Simulation summary

[r2SCAN+rVV10 with HSE06 band edges] MgTe (10-10) [P63mc]/LaOS (110) [Cmce] stack: valence band offset ΔE_v (positive if lower in the substrate) = -0.30 eV, conduction band offset ΔE_c (positive if lower in the substrate) = 0.30 eV